Formula; Symmetry; Method; Result
monoclinic EuAlF5; C2/c; PBE; "ρ_calc 4.26 g/cc; energy relative to competing phases 7 meV/atom; atomization energy per atom 5.22 eV/atom"
orthorhombic SrRu2GeB; F222; PBE; "ρ_calc 6.77 g/cc; energy relative to competing phases 77 meV/atom; atomization energy per atom 5.36 eV/atom; Fermi-level density of states 0.38 per eV per atom"